crystal & space group & case & method & distance from Ga to O (the 2 nearest O) [Å] & stretching force constant between Ga and O (the 2 nearest O) [eV/Å²] & distance from Ga to O (the 3rd nearest O) [Å] & stretching force constant between Ga and O (the 3rd nearest O) [eV/Å²] & distance from Ga to O (the 4th nearest O) [Å] & stretching force constant between Ga and O (the 4th nearest O) [eV/Å²] \\
\hline
rutile SnO₂ & P4₂/mnm & substitutional Ga impurity at the Sn site (Ga_Sn), charge +1 & HSE06 & 1.86 & 10.3 & 1.98 & 6.2 & 1.99 & 3.4 \\